First-principles data

crystal	space group	case	theory	lowest Γ-point phonon frequency excluding acoustic modes (imaginary reported as negative) [cm^-1]
ordered Cd0.25Hg0.75Te	I-42m	strained +2.25% in shear between [001] and [110]	PBEsol	20.99